rev-vdW-DF2 run on Ta2VC3 (#71) finished: density of states N(E) averaged over approximately EF ± 0.2 eV = 0.411 states/eV per atom
LDA run on Si2CGe (#8), biaxially strained by -1% in the (001) plane finished: density of states N(E) averaged over approximately EF ± 0.2 eV = 0.372 states/eV per atom
PBE run on ordered AlAs0.25Sb0.75 (#65) finished: density of states N(E) averaged over approximately EF ± 0.2 eV = 0.459 states/eV per atom
PBEsol run on Ta2Nb2CN3 (#139), at 10 GPa finished: density of states N(E) averaged over approximately EF ± 0.2 eV = 0.429 states/eV per atom
RPBE run on W2Ru3 (#166) finished: density of states N(E) averaged over approximately EF ± 0.2 eV = 1.216 states/eV per atom
PBE run on Pd3Fe (Pm-3m), on the lattice of Ni3Fe finished: density of states N(E) averaged over approximately EF ± 0.2 eV = 0.910 states/eV per atom, Fermi-surface average of vF = 3.067 10⁵ m/s, spin polarization around the Fermi energy = -51.15 %, GH = 172.8 GPa, polycrystalline Young's modulus (Hill) = 472.5 GPa, stiffness matrix element C11 = 710.9 GPa
r2SCAN run on Sr2CrHfO6 (Fm-3m) finished: density of states N(E) averaged over approximately EF ± 0.2 eV = 0.399 states/eV per atom, spin polarization around the Fermi energy = 100 %, maximum local spin moment = 2.063 μ_B
PBE run on PdAl4 (#68) (remark: doubtful) finished: density of states N(E) averaged over approximately EF ± 0.2 eV = 0.368 states/eV per atom